Computed values

## ligand-exchange pathway from TaHF₄ + SiH₄ to TaH₂F₃ + SiH₃F in the gas phase
r2SCAN-D4//ωB97X-D3(BJ) results
remark: not checked against measurements
enthalpy of reaction at 298 K: 70.6 kJ mol⁻¹